Computed values

compound	space group	system	method	remark	substitution energy [eV]
HfZr₆C₂N₅	No. 44	B_C defect (next to 2 Hf and 4 Zr), on 1 of 4 sublattice sites	HSE06 hybrid DFT	doubtful: it includes the strain energy of another functional's geometry	0.76
IrNi₃Si₄	No. 146	Mn_Ni defect, on 1 of 12 sublattice sites	r2SCAN meta-GGA	-	-0.25
tetradymite-type Sb₂SeTe₂	-	Si_Sb defect, on 1 of 14 sublattice sites	vdW-DF-C09	doubtful: it includes the strain energy of another functional's geometry	0.74
Y₅Sn₃	No. 193	Zn_Sn defect, on 1 of 12 sublattice sites	PET-OMat-S (machine-learned potential)	-	1.70
Cr₅B₆	No. 65	Mn_Cr defect (site 2 of 3), on 1 of 20 sublattice sites	DFT (PBEsol)	-	0.19
α-quartz germanium oxide	-	W_Ge defect, on 1 of 9 sublattice sites	HSE06 hybrid DFT	-	1.76
Ba5Bi3	P63/mcm	Cs substituting for Ba (14-fold site), 1 in 20	r2SCAN meta-GGA	-	0.71
HfPd₂Cu	No. 59	Zr_Hf defect, on 1 of 8 sublattice sites	SevenNet-l3i5 (machine-learned potential)	-	0.14
defect chalcopyrite zinc selenogallate	-	Bi_Zn defect, on 1 of 5 sublattice sites	r2SCAN+rVV10	doubtful: it includes the strain energy of another functional's geometry	3.10
In₃Ga₂As₂Sb₃	No. 22	Cd_In defect (next to 4 As), on 1 of 9 sublattice sites	PET-MAD-S 1.6 (machine-learned potential)	-	0.58
BaPt2P3	P21/c	Ir substituting for Pt (site 1 of 3), 1 in 8	BEEF-vdW	doubtful: it includes the strain energy of another functional's geometry	0.74
Ga2S2Te	I41md	Co substituting for Ga, 1 in 16	PET-OMat-S (machine-learned potential)	-	1.83
C11b molybdenum digermanide	-	Ta_Ge defect, on 1 of 18 sublattice sites	r2SCAN+SOC	doubtful: it includes the strain energy of another functional's geometry	1.11
Rh₅Pt₇	No. 12	Ir_Pt defect (next to 6 Pt and 6 Rh), on 1 of 21 sublattice sites	PET-MAD-S 1.6 (machine-learned potential)	-	0.18
Zr₄S₂Se₅Te	No. 156	O_S defect (site 1 of 2), on 1 of 6 sublattice sites	rVV10	-	-2.13
rhombohedral Sb	R-3m	Al substituting for Sb, 1 in 32	MACE-MPA-0 (machine-learned potential)	-	0.47
Sc₄Ru₂ZnGa	No. 166	Al_Zn defect, on 1 of 4 sublattice sites	r2SCAN+D3(BJ)-ATM	-	-0.18
CaHf₄S₈	No. 166	Cr_Hf defect (site 1 of 2), on 1 of 8 sublattice sites	DFT (PBEsol)	-	2.75
L12 UIn₃	-	Si_In defect, on 1 of 24 sublattice sites	r2SCAN meta-GGA	doubtful: it includes the strain energy of another functional's geometry	0.57
Au₃In₄Sb₂	No. 156	Ni_Au defect (next to 7 In and 1 Sb), on 1 of 12 sublattice sites	HSE06 hybrid DFT	-	-0.03
MgIn2Po4	I-4	Cd substituting for Mg, 1 in 5	PET-MAD-S 1.6 (machine-learned potential)	-	0.74
CdHg₂ZnS₄	No. 121	Cu_Zn defect, on 1 of 4 sublattice sites	DFT (PBEsol)	-	1.54
SbAsTe₃	No. 12	Pb_Sb defect, on 1 of 6 sublattice sites	optB86b-vdW	doubtful: it includes the strain energy of another functional's geometry	-0.10
Ti₅Si₃ (pentatitanium trisilicide)	No. 193	In_Si defect, on 1 of 12 sublattice sites	r2SCAN+rVV10	-	2.18